Simulation summary

formula, system, theory, Mo-F separation at the saddle point (bond formed in the reaction) [Å], "Mo–F distance at the saddle point, shorter of two bonds broken by the reaction [Å]", "Mo-F interatomic distance at the saddle point, longer of two bonds the reaction breaks [Å]", lower limit of the imaginary vibrational frequency at the transition state [cm^-1]
Mo(110) with a terrace F density of 8.0 per nm², "etch step *MoF4 + *F → MoF5(g) (the Mo is an adatom, and takes F from the terrace), 1.12 nm^2 surface supercell", r2SCAN+rVV10, 2.35, 2.08, 3.81, 67